Formula; System; Method; Remark; Result
fluorinated m-HfO2(-111), F areal density 18.3 × 10¹⁴ cm⁻²; ligand transfer F* + SiH4 → H* + SiH3F, which hands H to a top Hf atom (originally bonded to 5 F and 3 O), 1.31 nm² cell; ωB97M-V//r2SCAN+rVV10; "not checked against measurements; the product has a lower form; the starting site has a lower form; the surface is metastable, as it has a lower form"; "reaction energy at infinite separation of both reactants and products 0.99 eV; energy to desorb the gaseous product 0.25 eV"
α-cristobalite SiO2(101) surface with 4.9 single silanol groups per nm²; "band of the Si-O stretch of O bonded to Si and Y (the lower in wavenumber of 2 such; one mode per cell) at the reacting site after the step Y-O-H* + HfCl4 → Y-O-HfCl3* + HCl (earlier: YCp3 binds at O-H and loses Cp as CpH, then H2O replaces the grafted group's Cp with OH, releasing CpH (twice)), 1.6 nm² cell"; rev-vdW-DF2; "such values missed their lab check in r2SCAN+rVV10; one OH had gained or lost an atom beforehand, which the equation doesn't show; the product may have lower forms"; harmonic vibrational frequency 998 1/cm